Calculated properties

Within PBEsol, a neutral O vacancy in rutile CrO2 (P42/mnm) (24-atom cell, Cr-rich) is found to have a formation energy of 0.38 eV.